| formula | symmetry | case | theory | work function [eV] |
|---|---|---|---|---|
| Y2Co2Ga | Cmmm | (100) surface, 3.7 Å film | PBEsol | 3.22 |
| WPt4Cu3 | I4/mmm | (100) surface, 3.9 Å film | r2SCAN | 5.17 |
| Ir4Rh | No. 87 | (1 1 0) surface, 8.5 Å thin film | HSE06 | 5.22 |
| NbRu2Fe | No. 123 | (1 1 0) surface, 11.0 Å thin film | PBEsol | 4.71 |
| Ti3Ge | No. 63 | (1 0 0) surface, 9.0 Å thin film | LDA | 3.16 |
| Fe4Co3 | R-3m | (10-11) surface, 10.1 Å film | PBEsol | 4.24 |
| Nb5Ru6Pd | Immm | (001) surface, 12.7 Å film | PBEsol | 4.66 |
| Au3CuIn | No. 14 | (0 0 1) surface, 4.2 Å thin film | r2SCAN | 4.70 |